Calculated properties

Zn$_{2}$RuGa$_{3}$ (R$\bar{3}$m) by mBEEF (remark: doubtful: it includes the strain energy of another functional's geometry) => heat of formation -0.1 eV per atom
TaIrRhAl (I$\bar{4}$m2) by PBEsol => heat of formation -0.8 eV per atom
Mg3S2Se (Cc) by LDA (remark: doubtful: it includes the strain energy of another functional's geometry) => heat of formation -1.4 eV per atom
PdSeO4 (C2/c) by r²SCAN (remark: doubtful: it relaxed to a cell whose proportions differ from the given one's by over 8%) => heat of formation -0.6 eV per atom
CaPd$_{2}$PSb (I4mm) by LDA (remark: doubtful: it includes the strain energy of another functional's geometry) => heat of formation -0.8 eV per atom
In$_{4}$Al$_{4}$SbAs$_{7}$ (R3m) by AM05 (remark: doubtful: it includes the strain energy of another functional's geometry) => heat of formation -0.2 eV per atom
Cd$_{2}$HgZnSe$_{4}$ (Pmm2) by PBEsol+D3(BJ) => heat of formation -0.4 eV per atom
MgAs$_{2}$P$_{2}$ (P2$_{1}$/c) by HSE06 => heat of formation -0.3 eV per atom
AlGaAsSb (R3m) by HSE06 (remark: doubtful: it includes the strain energy of another functional's geometry) => heat of formation -0.3 eV per atom
GeTiN$_{2}$O (I4mm) by r²SCAN+rVV10 => heat of formation -1.2 eV per atom
HfGeS$_{4}$ (I4$_{1}$/a) by PBEsol => heat of formation -0.9 eV per atom
RbLi2Sb (R-3m) by r²SCAN => heat of formation -0.7 eV per atom
BeAg2GeSe4 (I-4) by r²SCAN => heat of formation -0.4 eV per atom
TiCo$_{2}$P$_{2}$ (P$\bar{3}$m1) by AM05 => heat of formation -0.9 eV per atom
LaRhSi$_{2}$ (R$\bar{3}$m) by AM05 => heat of formation -1.0 eV per atom
Sb$_{2}$Al$_{2}$N$_{3}$P (P3m1) by rMS-RPBEl => heat of formation -0.2 eV per atom
Sc$_{2}$ZnGeO$_{6}$ (R3) by RPA@r²SCAN => heat of formation -2.8 eV per atom
LaNiBi (P6$_{3}$/mmc) by PBEsol => heat of formation -0.6 eV per atom
CuAg3Br4 (P-43m) by PET-OMat-S (machine-learned potential) => heat of formation -0.4 eV per atom
B$_{3}$Al$_{4}$P$_{3}$As$_{4}$ (R3m) by r²SCAN => heat of formation -0.2 eV per atom
Ta3Ti2N5 (P-6m2) by SevenNet-0 (machine-learned potential) => heat of formation -1.3 eV per atom
Rb$_{4}$HCl$_{3}$ (Pm$\bar{3}$m) by PBEsol => heat of formation -1.5 eV per atom
La$_{2}$YHf (Pmmm) by r²SCAN+SOC => heat of formation 0.2 eV per atom
Lu$_{3}$ScC$_{2}$Cl$_{4}$ (Pm) by rVV10 (remark: doubtful: it relaxed to a cell whose proportions differ from the given one's by over 8%) => heat of formation -1.7 eV per atom